amorphous Ta2O5 surface with an OH density of 4.7 nm⁻², reaction O-H* + Ru(EtCp)2 → O-Ru(EtCp)* + EtCpH (Ru(EtCp)2 = bis(ethylcyclopentadienyl)ruthenium), in-plane cell area 1.27 nm²
functional: r2SCAN+rVV10
remark: one patch of a glass that a learned potential made; the slab has a lower form
d(Ru–O) of the new bond in the product: 2.09 angstrom